| Crystal | Space group | Theory | Result |
|---|---|---|---|
| TbCoGe | Pnma | r²SCAN | DOS at E_F 0.81 per eV per atom |
| La4 O2 Si1 | Cmcm | r²SCAN | main component V_zz of the EFG tensor at Si -1.72 ×10²¹ V/m²; EFG asymmetry (Si) 0.70; EFG asymmetry (O) 0.62 |
| Ca2 Ge3 Ni4 Sn1 | P-4m2 | r²SCAN | Ca 3d partial density of states at the Fermi level per eV per Ca atom 0.34; Ni 3d partial density of states at the Fermi level per eV per Ni atom 0.57; Sn 5s partial density of states at the Fermi level per eV per Sn atom 0.034; Sn 5p partial density of states at the Fermi level per eV per Sn atom 0.30; Ge 4s partial density of states at the Fermi level per eV per Ge atom 0.036; Ge 4p partial density of states at the Fermi level per eV per Ge atom 0.44 |
| Co1 Te4 Ti4 | Ibam | r²SCAN+rVV10 | calculated bandgap 0.00 eV |
| Ca1 O6 Os1 Ra1 | P312 | r²SCAN | m_n* parallel to the (001) plane 1.8 m_e; conduction-band effective mass along c 1.3 m_e |
| Cu1 Ge4 Hf2 | Cmcm | r²SCAN | stiffness coefficient c11 224 GPa; stiffness coefficient c12 83.2 GPa; stiffness coefficient c13 85.8 GPa; stiffness coefficient c22 181 GPa; stiffness coefficient c23 86.2 GPa; stiffness coefficient c33 233 GPa |
| Ba2DySbO6 | Fm-3m | r²SCAN | avg. Bader vol. (Ba) 22.8 Å³; avg. Bader vol. (Dy) 12.7 Å³; avg. Bader vol. (Sb) 8.7 Å³; avg. Bader vol. (O) 13.8 Å³ |
| Ag2 Ca2 Sn1 | P4/mbm | r²SCAN | avg. Bader vol. (Ca) 14.6 Å³; avg. Bader vol. (Ag) 28.9 Å³; avg. Bader vol. (Sn) 37.4 Å³ |
| TaZn2 Laves phase | - | r²SCAN | minimum Zn–Zn interatomic distance 2.41 Å; d_NN(Ta–Zn) 2.90 Å |
| Cs3UF7 | Cm | r²SCAN+U | electron density-of-states effective mass 24 m_e; effective density of states at the conduction band edge at 300 K 2.9e+21 cm⁻³; energy difference from the first conduction band to the next with the same spin 0.14 eV; separation between the spin-up and spin-down conduction band minima 0.89 eV; effective hole mass for density of states calculations 24 m_e; VB effective density of states at 300 K 3e+21 cm⁻³ |
| Ga1 Ir3 | I4/mmm | r²SCAN | Ir 5d partial density of states at the Fermi level per eV per Ir atom 0.50; Ga 4s partial density of states at the Fermi level per eV per Ga atom 0.040; Ga 4p partial density of states at the Fermi level per eV per Ga atom 0.11 |
| Ga1 N1 V3 | Cmcm | r²SCAN | stiffness coefficient c44 60.1 GPa; stiffness coefficient c55 115 GPa; stiffness coefficient c66 155 GPa |